{"formula": "La on Hf's site in a stack of monoclinic HfO₂(010) between TiN(001) electrodes", "case": "2.8 Å from the electrode's outer plane at interface 1, at a site bonded to 7 O, 9.4×10¹³ per cm²", "xc": "r²SCAN", "remark": "one site in one model; only its sign was checked against measurements", "shift of the electron barrier (positive if the effective work function rises) [eV]": 0.24}